[PBEsol on rescaled r²SCAN geometries] cobalt (Co) (No. 225), Ti_Co + N_i defect complex, supercell size: 108 sites (remark: not checked against measurements; only an order of magnitude, with no vibrational entropy): common logarithm of the equilibrium pair formation constant at 100 °C (pairs over the product of unbound solutes, each normalised per host atom, at infinite dilution) = 2.5, common logarithm of the equilibrium pair formation constant at 400 °C (pairs over the product of unbound solutes, each normalised per host atom, at infinite dilution) = 1.9
[RPBE on rescaled r²SCAN geometries] ruthenium (Ru) (No. 194), Si_Ru + C_i defect complex, supercell of 96 sites, pair distance 4.50 Å, 1 shared host neighbour, C with 6 neighbouring Ru (remark: not checked against measurements; the interaction reaches far, so further shells and periodic images may matter): E_bind (> 0 attractive, < 0 repulsive) = 0.115 eV